Calculated properties

Q: What does HSE06 give for a complex of Hf at the La position and the H interstitial in hexagonal La$_2$O$_3$ [No. 164] (charge -1, spin 1/2, about Cs symmetry, nucleus: La with 7 O at 2.36 to 2.84 Å, 3.86 Å from the atom with the most spin) (remark: hardly checked against measurements for such a metal; a lower, rearranged state exists; the cell is far too small for this state; the orbital term is left out, and may be large; the isotropic part lacks core polarization)?
A: The A$_{iso}$(¹³⁹La) is -8.35 MHz and the anisotropic ¹³⁹La hyperfine coupling constant b (A∥ = a + 2b) is 4.54 MHz.